Computed values

With RPBE on rescaled r²SCAN geometries, we obtain for a freestanding (110) thin film (t = 0.42 nm) of Al2 Au1 (No. 225) (thickness of 2 atomic planes) (remark: not checked against measurements) an excess energy over the bulk crystal (0 K) of 0.521 eV/atom and an excess energy per nominal surface area (0 K) of 0.95 J/m².
Calculations on a freestanding (0001) thin film (t = 1.25 nm) of Pd2 Si1 (No. 189) (7-atomic-layer slab, Pd/Si termination on both sides, each cut 1.75 Å above the adjacent Pd/Si layer) with RPBE on rescaled r²SCAN geometries (remark: not checked against measurements) yield an excess energy over the bulk crystal (0 K, surplus atoms referred to diamond Si) of 0.152 eV/atom and an excess energy per nominal surface area (0 K, surplus atoms referred to diamond Si) of 1.04 J/m².
With RPBE on rescaled r²SCAN geometries, we obtain for a free-standing 1.02 nm diameter [100] nanowire of Al3Ti (I4/mmm) (D022 structure, 20 atoms per repeat, as Al15Ti5) (remark: not checked against measurements) an excess energy over the bulk crystal (0 K) of 0.669 eV/atom and an excess energy per nominal surface area (0 K) of 1.70 J/m².
Calculations on a freestanding [0001]-oriented nanowire, 1 nm in diameter, of Re (No. 194) (24-atom repeat unit) with DFT (r2SCAN) (remark: not checked against measurements) yield an excess energy over the bulk crystal (0 K) of 1.227 eV/atom and an excess energy per nominal surface area (0 K) of 3.36 J/m².